Simulation summary

formula & symmetry & method & wavelength (dip in reflectance) [nm] & reflectance (dip in reflectance) [%] \\
\hline
BaBiO3 & No. 221 & r²SCAN & 630 & 0.0 \\